At the DFT-r2SCAN level, the (100) surface of KCdAs (P4/nmm) (9.0 Å film) shows an ionization energy of 3.28 eV. At the optB86b-vdW level, a sheet of WSTe shows an ionization energy of 5.16 eV. According to DFT-HSE06, Hg2Zn3Se3Te2(010) surface (Cm) (8.5-Å-thick slab) has an ionization energy of 5.86 eV. According to PBEsol+D3, a (11-20)-oriented surface of magnesium copper selenide MgCu2Se2 (R-3m) (11.7-Å-thick slab) has an ionization energy of 4.77 eV. At the HISS level, a Cl substitutional on Se in a sheet of TeSe2 (substituted fraction x = 1/24) (remark: doubtful) shows an ionization energy of 5.97 eV. At the DFT-HSE06 level, trirutile WV2O6(001) surface (12.9-Å-thick slab) shows an ionization energy of 4.12 eV. According to DFT-r2SCAN, the (100) surface of Cs2SnCl2At2 (I4/mmm) (11.1 Å film) has an ionization energy of 5.04 eV. According to DFT-r2SCAN, GaAl2AsSb2(010) surface (Cm) (6.4-Å-thick slab) has an ionization energy of 5.17 eV. According to HSE12s, a sheet of InCrS3 (Cmc21) (1 layer) has an ionization energy of 6.97 eV. According to DFT (LDA), a sheet of WMoSSe3 (P21/m) (2 layers) has an ionization energy of 4.90 eV. According to DFT-HSE06, Ca5S4Se(010) surface (C2/m) (4.0-Å-thick slab) has an ionization energy of 5.53 eV. At the HSE12 level, a sheet of HfSTe (P2/m) (1 layer) shows an ionization energy of 5.05 eV.